DFT results

DFT-r2SCAN predicts that S_N (next to 1 Hf, 3 Ti and 2 Zr) in HfZr₂Ti₃N₆ (#8) (16.7% S substitution) has a unit-cell edge length a of 14.31 Å, a b lattice parameter of 3.176 Å, a c lattice constant of 6.433 Å, a mean distance between the dopant and its 6 nearest neighbours of 2.483 Å and a ΔV/V (per-atom volumes) of 9.668 %. PBE+D3(BJ) predicts that NbWSe₃Te (#6) has a unit-cell edge length a of 5.885 Å, a b lattice parameter of 3.374 Å and a c lattice constant of 13.06 Å. DFT-PBE gives RuZnB₄ (#25) a unit-cell edge length a of 2.846 Å, a b lattice parameter of 4.771 Å, a c lattice constant of 4.073 Å, a crystal density of 6.295 g cm⁻³, a mean NN distance of 1.897 Å and a minimum distance between any two atoms of 1.726 Å. PBE+D3(BJ) gives TaWS₂Se₂ (#156) a unit-cell edge length a of 3.289 Å and a c lattice constant of 12.34 Å. DFT-PBE gives O_N (site 3 of 6) in Ga₂AlN₃ (#156) (sublattice concentration 1/18) a unit-cell edge length a of 3.202 Å, a c lattice constant of 15.60 Å, a mean distance between the dopant and its 4 nearest neighbours of 2.003 Å and a ΔV/V (per-atom volumes) of 1.357 %. r2SCAN+rVV10 predicts that Cl_O (site 3 of 3) in CrO₃ (#40) (sublattice concentration 1/24) has a unit-cell edge length a of 5.761 Å, a b lattice parameter of 8.225 Å, a c lattice constant of 4.822 Å, a mean distance between the dopant and its 2 nearest neighbours of 2.230 Å and a ΔV/V (per-atom volumes) of 3.998 %. DFT-PBEsol gives C_P in InGaPAs (#25) (sublattice concentration 1/8) a unit-cell edge length a of 3.988 Å, a b lattice parameter of 4.041 Å, a c lattice constant of 5.760 Å, a mean distance between the dopant and its 4 nearest neighbours of 2.110 Å and a ΔV/V (per-atom volumes) of -3.021 %. DFT-PBEsol gives W₆Mo (#12) a unit-cell edge length a of 18.09 Å, a b lattice parameter of 4.461 Å, a c lattice constant of 2.727 Å, a crystal density of 18.19 g cm⁻³, a mean NN distance of 2.725 Å and a ∠(a, c) of the conventional cell of 95.72 degrees. DFT-PBE predicts that F substituting for N in TiZrN2 (R-3m) (1 in 14) has a unit-cell edge length a of 3.149 Å, a c lattice constant of 15.44 Å, a mean distance between the dopant and its 6 nearest neighbours of 2.410 Å and a ΔV/V (per-atom volumes) of 1.451 %. DFT-PBEsol predicts that As_C (site 3 of 5) in 15R-SiC (#160) (sublattice concentration 1/20) has a unit-cell edge length a of 3.117 Å, a c lattice constant of 38.28 Å, a mean distance between the dopant and its 4 nearest neighbours of 2.221 Å and a ΔV/V (per-atom volumes) of 3.719 %. DFT-PBE predicts that Bi_Si in Ta₂SiGe (#44) (sublattice concentration 1/8) has a unit-cell edge length a of 3.238 Å, a b lattice parameter of 8.125 Å, a c lattice constant of 5.164 Å, a mean distance between the dopant and its 12 nearest neighbours of 2.991 Å and a ΔV/V (per-atom volumes) of 2.371 %. DFT-PBE predicts that In substituting for Ag in AgCuAl2 (Pmm2) (25% In) has a unit-cell edge length a of 2.894 Å, a b lattice parameter of 4.259 Å, a c lattice constant of 5.222 Å, a mean distance between the dopant and its 12 nearest neighbours of 2.948 Å and a ΔV/V (per-atom volumes) of 4.740 %. In the lab, Rh (Fm-3m) shows a = 3.803 Å (fcc, 298 K). DFT-PBEsol predicts that Rh has a unit-cell edge length a of 3.780 Å. DFT-PBE gives Ga₂NP (#156) (with -2% equibiaxial strain applied parallel to (0001)) a unit-cell edge length a of 3.484 Å and a c lattice constant of 5.955 Å. DFT-r2SCAN predicts that B_Si (site 1 of 5) in CSi₅ (#187) (10% B substitution) has a unit-cell edge length a of 3.433 Å, a c lattice constant of 18.01 Å, a mean shortest interatomic distance from the doping site of 1.666 Å and a ΔV/V (per-atom volumes) of -8.174 %. DFT-PBEsol gives Si_In in InSb (#156) (sublattice concentration 1/18) a unit-cell edge length a of 4.604 Å, a c lattice constant of 7.495 Å, a mean distance between the dopant and its 4 nearest neighbours of 2.652 Å and a ΔV/V (per-atom volumes) of -0.919 %. DFT-PBEsol predicts that HfTa₂O₆ (#164) has a unit-cell edge length a of 3.590 Å, a c lattice constant of 8.215 Å, a crystal density of 11.52 g cm⁻³, a mean NN distance of 2.125 Å and a minimum distance between any two atoms of 2.111 Å. DFT-r2SCAN predicts that Ta₃Nb₂C₅ (#12) has a unit-cell edge length a of 9.996 Å, a b lattice parameter of 4.477 Å, a c lattice constant of 7.070 Å and a ∠(a, c) of the conventional cell of 135.0 degrees. DFT-PBEsol predicts that P_S (next to 3 Cr and 1 Cu) in spinel CuCr₄FeS₈ (6.25% P substitution) (remark: not the ground state) has a unit-cell edge length a of 9.707 Å, a mean distance between the dopant and its 4 nearest neighbours of 2.290 Å and a ΔV/V (per-atom volumes) of -0.278 %. In experiments on HfTe2 (P-3m1), a = 3.951, c = 6.659 Å (CdI2 type). PBE+D3(BJ) gives HfTe2 (P-3m1) a unit-cell edge length a of 3.877 Å and a c lattice constant of 6.563 Å. DFT-PBE predicts that Ga₂NAs (#156) has a unit-cell edge length a of 3.653 Å and a c lattice constant of 12.03 Å. PBE+D3(BJ) gives Sn₄Pt₄S₄SbSe₁₁ (#156) a unit-cell edge length a of 7.635 Å and a c lattice constant of 10.34 Å. Experimentally, AlSb (F-43m) has a = 6.136 Å (zincblende, 298 K). DFT-PBE predicts that AlSb has a unit-cell edge length a of 6.218 Å. DFT-PBE predicts that Zn_Ga in GaP (#160) (1-in-16 doping, with +1.6% equibiaxial strain parallel to (111)) has a unit-cell edge length a of 3.954 Å, a c lattice constant of 9.459 Å, a mean distance between the dopant and its 4 nearest neighbours of 2.393 Å and a ΔV/V (per-atom volumes) of -0.143 %. DFT-PBE predicts that Pb_In (site 4 of 4) in In₂GaN₃ (#156) (25% Pb substitution) has a unit-cell edge length a of 3.482 Å, a c lattice constant of 17.39 Å, a mean distance between the dopant and its 4 nearest neighbours of 2.299 Å and a ΔV/V (per-atom volumes) of 3.818 %. DFT-PBE predicts that As_Si in Mo₆AlSi (#200) (sublattice concentration 1/4) has a unit-cell edge length a of 4.943 Å, a mean distance between the dopant and its 12 nearest neighbours of 2.780 Å and a ΔV/V (per-atom volumes) of 0.369 %. DFT-PBE predicts that Ga substituting for Zn in MgZnO2 (P-4m2) (1 in 8) has a unit-cell edge length a of 3.289 Å, a c lattice constant of 4.570 Å, a mean distance between the dopant and its 4 nearest neighbours of 1.911 Å and a ΔV/V (per-atom volumes) of 0.921 %. DFT-PBEsol predicts that Si₅CGe₄ (#44) has a unit-cell edge length a of 3.739 Å, a b lattice parameter of 18.89 Å, a c lattice constant of 5.284 Å, a crystal density of 3.941 g cm⁻³, a mean NN distance of 2.207 Å and a minimum distance between any two atoms of 1.915 Å. DFT-PBEsol predicts that Ga₂Al₂SbAs₃ (#115) has a unit-cell edge length a of 4.108 Å and a c lattice constant of 11.60 Å. DFT-PBE predicts that Ga substituting for Ge (site 1 of 3) in GeC (C2) (1 in 15) has a unit-cell edge length a of 4.203 Å, a b lattice parameter of 20.61 Å, a c lattice constant of 2.718 Å, a mean distance between the dopant and its 2 nearest neighbours of 2.020 Å and a ΔV/V (per-atom volumes) of -0.644 %. DFT-PBEsol gives SiGe (Pmma) a unit-cell edge length a of 3.926 Å, a b lattice parameter of 3.935 Å and a c lattice constant of 5.551 Å. DFT-r2SCAN gives Si_As (site 1 of 2) in Ga₅PAs₄ (#8) (sublattice concentration 1/12) a unit-cell edge length a of 6.862 Å, a b lattice parameter of 19.89 Å, a c lattice constant of 3.964 Å, a mean distance between the dopant and its 4 nearest neighbours of 2.382 Å and a ΔV/V (per-atom volumes) of -0.252 %.